compound & space group & method & calculated VBM–CBM gap [eV] \\
\hline
orthorhombic GaH$_4$NO$_4$Si & #33 & G0W0 with spin-orbit coupling & 7.49 \\
tetragonal MoSi$_4$W & #123 & HSE06 & 0.00 \\
La2Cu2O5 & Pnma & r2SCAN+U & 0.81 \\
cubic GdIn$_3$O$_6$ & #206 & HSE06 & 3.00 \\